We ran transition-state theory on r²SCAN+rVV10 (no better than guessing on published processes) on the initial uptake of dicarbonyl(cyclopentadienyl)(ethyl)ruthenium with no inhibitor on adsorbate-free TiN(100) paired with non-crystalline SiO<sub>2</sub> bearing 4.1 OH per square nanometre (p<sub>precursor</sub> = 10 Pa) (remark: this method missed its lab check on sticking probabilities; first steps on ideal surfaces, not a film's selectivity; one patch of a glass that a learned potential made; the slab has a lower form; this approach missed its lab check on selectivity; uptake on SiO2 is rough; uptake on TiN(100) may be too high) and found that its log10 of the uptake rate on TiN(100) over that on SiO2 (150 °C) is 6.3.